{"formula": "TiZnLu2O6", "sg": "R-3, rhombohedral", "xc": "MS-B86bl", "calculated bandgap [eV]": 3.38}
{"formula": "Al4NP3", "sg": "Amm2, orthorhombic", "xc": "PET-MAD-S 1.6 (machine-learned potential)", "bulk modulus [GPa]": 95}